{"formula": "α-Al2O3", "sg": "R-3c", "case": "La on Al's site, charge +1, spin 1/2, about C1 symmetry, nucleus: Al with 6 O at 1.78 to 2.05 Å, 2.01 Å from the atom with the most spin", "xc": "DD-PBE0 on HSE06 geometries", "aluminum-27 nuclear quadrupole coupling eQV_zz/h [MHz]": 5.91, "local spin population from Voronoi analysis [electrons]": -0.008}
{"formula": "aluminum nitride", "case": "nitrogen monovacancy, charge +2, spin 1/2, about C3v symmetry, nucleus: Al with 3 N at 1.83 to 1.84 Å, with the most spin, mean of 3 alike", "xc": "DD-PBE0 on HSE06 geometries", "aluminum-27 nuclear quadrupole coupling eQV_zz/h [MHz]": 24.3, "local spin population from Voronoi analysis [electrons]": 0.200}